Computed values

amorphous In-Ga-Zn oxide (In:Ga:Zn = 2:2:1), Zn atom (neighbours O at 1.92, 1.98, 2.01 and 2.49 Å; H at 1.68 Å; nearest metal Ga at 2.87 Å; 1.68 Å from the defect) at interstitial H (charge -1; as H on metal; nearest metals Zn at 1.7 Å, Ga at 1.7 Å, Ga at 3.1 Å, Ga at 3.4 Å and Zn at 3.5 Å); HSE06 on r2SCAN geometries (remark: such values missed their lab check; a learned potential made the glass; usually not the lowest form at this charge); ⁶⁷Zn quadrupolar coupling constant C_Q: -11.1 MHz; EFG asymmetry parameter η: 0.72
amorphous InZnO_x (In/Zn = 1/2), Zn atom (bonded to 4 O; 3.58 Å from the defect) at interstitial H (charge +1; as a hydroxyl; nearest metals Zn at 2.5 Å, Zn at 2.6 Å, In at 2.6 Å, In at 2.6 Å and Zn at 2.8 Å); HSE06 on r2SCAN geometries (remark: such values missed their lab check; a learned potential made the glass); ⁶⁷Zn quadrupolar coupling constant C_Q: 19.4 MHz
amorphous In-Ga-Zn oxide (In:Ga:Zn = 1:1:4), Zn atom (bonded to 4 O at 1.98 to 2.00 Å), defect-free, quenched sample 1; HSE06 on r2SCAN geometries (remark: such values missed their lab check; a learned potential made the glass; the sign means little, as η is near 1); ⁶⁷Zn quadrupolar coupling constant C_Q: -15.1 MHz
amorphous In-Ga-Zn oxide (In:Ga:Zn = 5:1:6), Zn atom (bonded to 4 O; 3.39 Å from the defect) at an O vacancy holding one H (charge +1; as H on metal; the missing O was bonded to 3 In; nearest metals In at 2.1 Å, In at 2.3 Å, In at 2.6 Å, In at 2.9 Å and In at 3.3 Å); LAK on r2SCAN geometries (remark: such values missed their lab check; a learned potential made the glass); ⁶⁷Zn quadrupolar coupling constant C_Q: 25.4 MHz
a-InGaZnO₄ cooled at a rate of 270 × 10¹² K/s, Zn atom (bonded to 4 O; 3.15 Å from the defect) at interstitial H (charge +1; as a hydroxyl; nearest metals In at 2.7 Å, Zn at 2.8 Å, In at 2.8 Å, In at 3.1 Å and In at 3.1 Å); LAK on r2SCAN geometries (remark: such values missed their lab check; a learned potential made the glass; includes a lasting rearrangement of the glass); ⁶⁷Zn quadrupolar coupling constant C_Q: 16.9 MHz
amorphous multicomponent oxide with In, Ga and Zn cations in a mole ratio of 1:1:2, Zn atom (with a share of the trapped electrons; neighbours O at 1.96, 1.99 and 2.48 Å; nearest metal Zn at 2.40 Å; 1.63 Å from the defect) at an O vacancy (charge 0; the missing O was bonded to 1 In, 1 Ga and 2 Zn; nearest metals Zn at 1.6 Å, Zn at 1.7 Å, In at 2.1 Å, Ga at 2.9 Å and Ga at 3.7 Å); LAK on r2SCAN geometries (remark: such values missed their lab check; a learned potential made the glass; includes a lasting rearrangement of the glass); ⁶⁷Zn quadrupolar coupling constant C_Q: 37.6 MHz; EFG asymmetry parameter η: 0.20
amorphous InZnO_x (In/Zn = 1/3), Zn atom (bonded to 4 O at 1.97 to 2.09 Å), defect-free, melt-quenched sample 4; LAK on r2SCAN geometries (remark: such values missed their lab check; a learned potential made the glass); ⁶⁷Zn quadrupolar coupling constant C_Q: 21.4 MHz
amorphous In-Zn oxide (In:Zn = 1:5), Zn atom (bonded to 4 O; to 5 O without the defect; 2.54 Å from the defect) at an O vacancy (charge +2; the missing O was bonded to 4 Zn; nearest metals Zn at 1.9 Å, Zn at 2.0 Å, Zn at 2.1 Å, Zn at 2.5 Å and Zn at 2.9 Å); r2SCAN meta-GGA (remark: such values missed their lab check; a learned potential made the glass); ⁶⁷Zn quadrupolar coupling constant C_Q: -18.6 MHz; EFG asymmetry parameter η: 0.55
amorphous GaZnO_x (Ga/Zn = 1/5), Zn atom (bonded to 4 O; 2.60 Å from the defect) at interstitial H (charge +1; as a hydroxyl; nearest metals Zn at 2.4 Å, Zn at 2.6 Å, Zn at 2.6 Å, Zn at 3.0 Å and Ga at 3.0 Å); r2SCAN meta-GGA (remark: such values missed their lab check; a learned potential made the glass); ⁶⁷Zn quadrupolar coupling constant C_Q: -23.9 MHz; EFG asymmetry parameter η: 0.89
amorphous multicomponent oxide with In, Ga and Zn cations in a mole ratio of 1:3:6, Zn atom (bonded to 4 O; 3.61 Å from the defect) at an O vacancy (charge 0; the missing O was bonded to 1 Ga and 3 Zn; nearest metals Zn at 1.5 Å, Zn at 1.6 Å, Zn at 1.9 Å, Ga at 2.6 Å and Zn at 3.1 Å); HSE06 on r2SCAN geometries (remark: such values missed their lab check; a learned potential made the glass; includes a lasting rearrangement of the glass); ⁶⁷Zn quadrupolar coupling constant C_Q: 29.2 MHz
amorphous multicomponent oxide with In, Ga and Zn cations in a mole ratio of 3:1:2, Zn atom (bonded to 4 O; 3.71 Å from the defect) at interstitial H (charge -1; as H on metal; nearest metals Zn at 1.7 Å, In at 2.0 Å, Ga at 2.9 Å, Zn at 2.9 Å and Zn at 3.2 Å); LAK on r2SCAN geometries (remark: such values missed their lab check; a learned potential made the glass; usually not the lowest form at this charge); ⁶⁷Zn quadrupolar coupling constant C_Q: 16.0 MHz
amorphous multicomponent oxide with In, Ga and Zn cations in a mole ratio of 2:1:3, Zn atom (neighbours O at 1.87, 2.06 and 2.09 Å; H at 1.61 Å; nearest metal Zn at 2.70 Å; 1.61 Å from the defect) at interstitial H (charge -1; as H on metal; nearest metals Zn at 1.6 Å, Zn at 1.9 Å, Zn at 2.1 Å, Zn at 2.3 Å and Zn at 3.0 Å); r2SCAN meta-GGA (remark: such values missed their lab check; a learned potential made the glass; usually not the lowest form at this charge; the sign means little, as η is near 1); ⁶⁷Zn quadrupolar coupling constant C_Q: 37.9 MHz; EFG asymmetry parameter η: 0.87